Simulation summary

Stillinger-Weber (force field) gives Hg7Se6Te [R3m] a shear modulus (Hill average) of 17.45 GPa, a Young's modulus (Hill average) of 46.82 GPa, an elastic constant C11 of 73.56 GPa, an elastic constant C12 of 37.54 GPa, an elastic constant C13 of 35.63 GPa and an elastic constant C33 of 79.12 GPa. PBEsol+D3(BJ) gives BaSnSb2O8 [P-3m1] a shear modulus (Hill average) of 18.70 GPa, a Young's modulus (Hill average) of 51.15 GPa, an elastic constant C11 of 119.4 GPa, an elastic constant C12 of 75.03 GPa and an elastic constant C13 of 29.29 GPa. DFT-PBEsol gives Ga3B4P7 [R3m] a shear modulus (Hill average) of 79.86 GPa, a Young's modulus (Hill average) of 194.9 GPa, an elastic constant C11 of 215.4 GPa, an elastic constant C12 of 57.55 GPa, an elastic constant C13 of 52.28 GPa and an elastic constant C33 of 298.8 GPa. PET-MAD-S 1.6 (machine-learned potential) gives AgCa2LiI6 [R3] a shear modulus (Hill average) of 8.97 GPa, a Young's modulus (Hill average) of 23.67 GPa, an elastic constant C11 of 32.62 GPa, an elastic constant C12 of 15.62 GPa, an elastic constant C13 of 16.19 GPa and an elastic constant C33 of 34.61 GPa. MACE-MPA-0 (machine-learned potential) predicts that Sr2Ca2SiGeO8 [C2] has a shear modulus (Hill average) of 38.24 GPa, a Young's modulus (Hill average) of 99.75 GPa, a highest zone-centre vibration of the computed cell of 855.9 cm⁻¹, an energy of mixing from Sr4SiGeO8 and Ca4SiGeO8 in the F222 structure of 1.897 meV/atom, a Poisson's ratio (Hill average) of 0.304 and a longitudinal speed of sound in a polycrystal of 5.959 km/s. SevenNet-0 (machine-learned potential) predicts that Sn3MgSr [I-4m2] has a shear modulus (Hill average) of 4.20 GPa, a Young's modulus (Hill average) of 12.02 GPa, an elastic constant C11 of 40.77 GPa, an elastic constant C12 of 24.10 GPa, an elastic constant C13 of 27.35 GPa and an elastic constant C33 of 28.92 GPa. PET-OMat-S (machine-learned potential) predicts that ScZrLa2Ge2 [Immm] has a shear modulus (Hill average) of 22.38 GPa, a Young's modulus (Hill average) of 59.65 GPa, a Poisson's ratio (Hill average) of 0.333, a longitudinal speed of sound in a polycrystal of 3.858 km/s, a transverse speed of sound in a polycrystal of 1.932 km/s and an elastic Debye temperature of 218.3 K. PET-OMAD-S (machine-learned potential) gives YSc4InN6 [P-3m1] a shear modulus (Hill average) of 129.3 GPa, a Young's modulus (Hill average) of 316.5 GPa, an elastic constant C11 of 379.8 GPa, an elastic constant C12 of 104.0 GPa, an elastic constant C13 of 94.11 GPa and an elastic constant C33 of 373.7 GPa.